First-principles data

Calculations on TlMnCrCl6 (P312) with r2SCAN+U+rVV10 yield a ⟨μ_spin(Mn)⟩ including induced moments of 5 μB and a ⟨μ_spin(Cr)⟩ including induced moments of 3 μB.
Calculations on BaSnRuO6 (P-31c) with r²SCAN yield a ⟨μ_spin(Ru)⟩ including induced moments of 1.92 μB.
Calculations on Tl4VBr7 (C2/m) with r2SCAN+U+rVV10 yield a ⟨μ_spin(V)⟩ including induced moments of 2 μB.
Calculations on RbK2CrO4 (Fmm2, no. 42) with r2SCAN+U yield a ⟨μ_spin(Cr)⟩ including induced moments of 1 μB.
With r2SCAN+U, we obtain for Sr2HoMoO6 (P2_1/c, no. 14) a ⟨μ_spin(Mo)⟩ including induced moments of 1 μB.
Calculations on AgTiWO6 (C2/c, no. 15) with r²SCAN yield a ⟨μ_spin(Ag)⟩ including induced moments of 0.83 μB.
With r²SCAN, we obtain for V6FeGa (Amm2, no. 38) a ⟨μ_spin(Fe)⟩ including induced moments of 1.82 μB.
With r²SCAN, we obtain for Ti3Mn3GeSi2 (P-62m, no. 189) a ⟨μ_spin(Mn)⟩ including induced moments of 2.53 μB.
With r²SCAN, we obtain for CaRh2Cu4 (I4/mmm, no. 139) a ⟨μ_spin(Rh)⟩ including induced moments of 0.58 μB.
With r2SCAN+U, we obtain for LaCuNb2O7Cl (P4/mmm, no. 123) a ⟨μ_spin(Cu)⟩ including induced moments of 1 μB.
With r2SCAN+U+rVV10, we obtain for RbNiI3 (P63/mmc) a ⟨μ_spin(Ni)⟩ including induced moments of 2 μB.
Calculations on C5H6MnN2O6 (P2_1/c, no. 14) with r2SCAN+U+rVV10 yield a ⟨μ_spin(Mn)⟩ including induced moments of 5 μB.